Calculated properties

Formula & Space group & Case & Theory & Remark & Result \\
\hline
polar Pca2₁ phase of Hf$_{0.75}$Zr$_{0.25}$O$_2$ with 3.12 cat.% Si & - & relaxed lattice parameters and positions (zero stress), one Hf$_{23}$Zr$_8$SiO$_{64}$ SQS, no configurational averaging & r2SCAN+rVV10 & - & volume per cation site 33.21 Å³; mean polar displacement of the anions from their fluorite sites 0.260 Å \\
reaction Mo(CH2CHCH2)Cp(CO)2* → MoCp(CO)2* + CH2CHCH2* on Mo(321) precovered with 10.8 H per nm² & - & surface cell area 1.67 nm² & rev-vdW-DF2 & this method missed its lab check on clean surfaces' barriers & energy of the transition state relative to the gas-phase reactant -2.39 eV \\
a-In$_2$O$_3$ & - & O atom (neighbours In at 2.11 Å (which has 5 O), In at 2.19 Å (6 O), In at 2.31 Å (6 O), In at 2.34 Å (6 O), In at 2.62 Å (6 O); 2.44 Å from the defect) at an O vacancy (charge +2; the missing O was bonded to 3 In; nearest metals In at 2.2 Å, In at 2.3 Å, In at 2.4 Å, In at 3.1 Å and In at 3.2 Å), 1 eV broadening, energies calibrated against the measured ZnO peak & r2SCAN with half a core hole & such values missed their lab check; a learned potential made the glass & onset of the O K-edge absorption (where the cross-section reaches 0.25 Mb) 531.44 eV; centroid of the O K-edge absorption (over 528 to 548 eV) 538.14 eV; peak energy of the O K-edge absorption (1st of 3 peaks) 533.7 eV; peak energy of the O K-edge absorption (2nd of 3 peaks) 538.6 eV; peak energy of the O K-edge absorption (3rd of 3 peaks) 542.9 eV \\
NZr & Fm-3m & (110)[001] shear loading, all other σ$_{ij}$ = 0 & DFT-r2SCAN & past the first instability in r2SCAN & volume change (at 35% shear strain) 0.5 %; volume change (at 38.5% shear strain) 1.0 %; volume change (at 42% shear strain) 1.6 %; volume change (at 43.8% shear strain) 2.1 % \\
individual silver atom adsorbed on the (111) surface of platinum under an equibiaxial compressive strain of 3% & - & - & transition-state theory on PBEsol with r2SCAN+rVV10's prefactor & not checked against measurements & rate per path of hopping in the easiest direction (25 °C) 2.7e+10 s⁻¹; rate per path of hopping in the easiest direction (100 °C) 5.9e+10 s⁻¹ \\
nitrogen on oxygen's site with extra hydrogen near the interface of amorphous SiO$_2$ on amorphous InGaZnO$_4$, model 2 & - & 1.8 Å from interface 1 on the amorphous SiO$_2$ side & HISS & one site in one model; the passivant doesn't stay bonded at the defect; includes a wider rearrangement of the stack; an unsure charge correction; the same calculation in HSE06 missed its lab check & transition level above valence band of amorphous InGaZnO4 (+4/0) 1.26 eV \\
4H-CSi & P6$_3$mc & S-for-C substitution adjacent to antisite Si on the C sublattice, 4H polytype, charge 0, on the C site with 4 Si at 1.88 to 1.90 Å and the C site with 4 Si at 1.89 Å, atom: Si with 4 Si at 2.14 to 2.16 Å, part of the defect & r2SCAN ΔSCF & such values missed their lab check; the frozen core may make Si's shifts 10 to 20% too large & core-level Si 2p binding-energy shift (relative to the mean over Si's sites in the perfect crystal) -2.82 eV; initial-state part of the Si 2p shift (relative to the mean over Si's sites in the perfect crystal) -2.52 eV; final-state (screening) part of the Si 2p shift (relative to the mean over Si's sites in the perfect crystal) -0.30 eV \\
Cr(CO)$_4$(OH$_2$) → Cr(CO)$_3$(OH$_2$) + CO (gas phase) & - & - & B2GP-PLYP-D3(BJ)//ωB97X-D3(BJ) & not checked against measurements & bond dissociation energy at 0 K 1.77 eV \\
the reaction Ru(C6H6)(chd)* → Ru(cyclo[CCHCHCHCHCH])(chd)* + H* on Ru(10-15) precovered with 5.9 CO per nm² & - & 1.69 nm² cell, chd: 1,3-cyclohexadiene & optB88-vdW//rev-vdW-DF2 & the same calculation in rev-vdW-DF2 missed its lab check on clean surfaces' barriers & energy of the transition state less that on the clean surface, both relative to the gas 0.31 eV \\
hydroxylated monoclinic HfO2(-111), with 2.3 terminal OH and 2.3 bridging OH per nm² & - & Cl atom (bonded to Sn, and to Hf of the surface; Cl-Sn 2.57 Å, Cl-surface Hf 2.64 Å) of intact adsorbed SnCl4, coverage 0.76 per nm² & r2SCAN on r2SCAN+rVV10 geometries & a bond of the surface opens & Bader charge of Cl (ground state) -0.63 e; Bader charge of Cl (with the core hole, counting its charge) 0.03 e; adsorbate's gain of Bader electrons with the core hole (which overstates the charge transfer) 0.21 \\
ligand redistribution ScBr$_3$(g) + SiCl$_4$(g) → ScBr$_2$Cl(g) + SiBrCl$_3$(g) & - & - & ωB97M-V//ωB97X-D3(BJ) & not checked against measurements & reaction enthalpy at 298 K 7.5 kJ/mol; Gibbs energy of reaction at 100 °C and 1 bar -1.1 kJ/mol; Gibbs energy of reaction at 200 °C and 1 bar -3.4 kJ/mol; Gibbs energy of reaction at 300 °C and 1 bar -5.8 kJ/mol; Gibbs energy of reaction at 400 °C and 1 bar -8.1 kJ/mol \\
α-cristobalite SiO$_2$(101) surface with 4.9 single silanol groups/nm² & - & reaction O-SiH3* + tBuOH → O-SiH2(OtBu)* + H2 (co-reactant's ligand exchange; following O-H* + SiH3(NiPr2) → O-SiH3* + HNiPr2; the grafted Si is bonded to one O of the surface), 1.63 nm² supercell & r2SCAN+rVV10 & - & zero-point correction to the activation barrier (from the adsorbed state) -0.13 eV; zero-point correction to the transition-state energy (relative to the separated reactants) -0.11 eV; zero-point correction to the adsorption energy before reaction 0.02 eV; zero-point correction to the reaction energy (from the separated reactants to the separated products) -0.20 eV \\
ZnTe & F-43m & Mg on Zn's site, neutral, 1e20 defects/cm³, 300 K, relaxation-time approximation & PBEsol (partly with r2SCAN force constants) + T-matrix and Boltzmann transport & the same calculation in r2SCAN missed its lab check; the change in the bonds probably reaches beyond the atoms calculated & phonon frequency (below which 50% of the heat is carried) 0.90 THz; phonon mean free path (below which 50% of the heat is carried) 490 nm \\
oxidation of the Si–H bond in the silicon cluster model SiH(SiH$_3$)$_2$–H by aqueous H$_2$O$_2$ & - & stepwise oxidative pathway, 1 M etchant, 4 added explicit waters & ωB97M-V/C-PCM//B3LYP-D4 & this method missed its lab check; the change with temperature is unreliable & log10 of the Eyring rate per bond in s⁻¹ (80 °C, 1 mol/L of etchant) -10.2 \\
gaseous BaMe2 & - & name: dimethylbarium & binary-encounter-Bethe (BEB) theory on G0W0 levels//ωB97X-D3(BJ) & not checked against measurements; too low, as an outer core shell is left out & total electron-impact ionization cross section at 8 eV 0.874 Å²; total electron-impact ionization cross section at 10 eV 2.34 Å²; total electron-impact ionization cross section at 12 eV 3.71 Å²; total electron-impact ionization cross section at 15 eV 6.33 Å²; total electron-impact ionization cross section at 20 eV 9.46 Å²; total electron-impact ionization cross section at 30 eV 12.9 Å² \\
rutile GeO2 (P42/mnm) with Zr on 6.25% of the Ge sites (2.2×10²¹ cm⁻³) & - & periodic array of neutral dopants, at the undoped r2SCAN lattice, no spin-orbit coupling & TASK on r2SCAN geometries & not checked against measurements & shift of the valence band edge on doping (aligned at the host's cores) -0.026 eV; spectral weight kept by the valence band edge 98 %; share of the valence band edge on Zr 0.1 %; shift of the conduction band edge on doping (aligned at the host's cores) 0.314 eV; spectral weight kept by the conduction band edge 88 %; share of the conduction band edge on Zr 0.6 % \\
polar orthorhombic HfO$_2$ (space group 29) with cation-site Lu at 6.25% and compensating O vacancies on 1.56% of the O sublattice & - & biaxially strained (-2%) (001) film, single Hf$_{30}$Lu$_2$O$_{63}$ SQS, coherent polarization reversal, O-crossing path through Pbcm (cation planes traversed) & r2SCAN+rVV10 & this method missed its lab check; real films switch at far lower fields & intrinsic coercive field from the path's steepest slope (forward) 21.0 MV/cm; intrinsic coercive field from the path's steepest slope (backward) 20.5 MV/cm \\
gaseous InH(NMe2) & - & name: (dimethylamido)hydridoindium & binary-encounter-Bethe (BEB) theory on Hartree-Fock orbitals with an ωB97M-V threshold & this method missed its lab check & peak total electron-impact ionization cross section 12.5 Å² \\
freestanding (010)-oriented monoclinic Hf$_{0.5}$Zr$_{0.5}$O$_2$ (P21/c) thin film with a thickness of 5 cation layers & - & Hf and Zr alternating from plane to plane, clean and uncapped & r2SCAN+rVV10 & not checked against measurements & mean bond length in cation layer 1 (counted from the surface, mean of both faces) 2.085 Å; mean bond length in cation layer 2 (counted from the surface, mean of both faces) 2.134 Å; mean bond length in cation layer 3 (counted from the surface, mean of both faces) 2.130 Å \\
octafluorocyclobutane adsorbed on bare β-Si3N4(0001) & - & coverage 0.67 per nm², reacted: split into C4F5 (on N and Si) and 3 × F (on Si), 3 C-F bonds opened & ωB97M-V//r2SCAN+rVV10 & not checked against measurements; the surface is metastable, as it has a lower form; other products may be lower & reactive adsorption energy from the gas (negative if exothermic) -7.09 eV \\
Cl-passivated Ge(110) & - & reaction SiH4(g) + Cl* → SiH3* + HCl(g) (exchange with a surface group; the two bonds swap partners) at a surface Ge atom, 1.36 nm² surface cell & ωB97M-V//r2SCAN+rVV10 with a CCSD(T) cluster correction & not checked against measurements; includes the strain of a crowded layer & activation barrier (from the adsorbed state) 2.81 eV; transition-state energy (relative to the separated reactants) 2.61 eV; overall barrier (largest rise from any state to a later one, desorption included) 2.81 eV \\
bare Ta(110) surface & - & ordered monolayer of the carboxylic acid C3H6O2 (R-COOH → RCOO* + ½ H2, R = ethyl), 2-molecule cell, 3.72 molecules/nm² & r2SCAN+rVV10 on rev-vdW-DF2 geometries & not checked against measurements & work function of the uncoated surface 5.01 eV \\
wurtzite AlN & P6$_3$mc & Mo-for-Al substitution, charge +1, spin 1, about C3v symmetry, nucleus: N with 3 Al at 1.90 to 1.92 Å and 1 Mo at 1.96 Å, 1.96 Å from the atom with the most spin, mean of 3 alike & DFT-HSE06 & - & principal ¹⁴N hyperfine value (smallest in size) 0.79 MHz; principal ¹⁴N hyperfine value (middle in size) -2.28 MHz; principal ¹⁴N hyperfine value (largest in size) -4.02 MHz; core-polarization part of the isotropic ¹⁴N hyperfine coupling -0.91 MHz \\
amorphous Ga-Zn-O with Ga:Zn = 5:1 & - & Zn atom (neighbours O at 2.02, 2.03, 2.04, 2.07 and 2.16 Å; nearest metal Ga at 2.92 Å), non-defective cell, melt-quench realization 7 & DFT-r2SCAN & not checked against measurements; a learned potential made the glass & initial-state Zn 1s binding-energy shift (relative to its element's mean in the defect-free film) -0.07 eV \\